Computed values

aqueous [Ag(C2H7NO)2]⁺, distorted T-shaped, singlet, ligand bound by 1 alcohol OH and 2 amine N, protonated at alcohol O and coordinated alcohol O; ligand, in any protonation state: ethanolamine by B3LYP-D4/C-PCM with no outer waters -> O–H bond length of the H with the most positive partial charge 0.970 angstrom, ZPE correction 529.4 kJ mol⁻¹, co-ordination number of the silver centre 3
aqueous [NiCl4(H2O)2]⁻, octahedral, doublet by B3LYP-D4/C-PCM with no outer waters -> O–H bond length of the H with the most positive partial charge 0.972 angstrom, ZPE correction 142.7 kJ mol⁻¹, co-ordination number of the nickel centre 6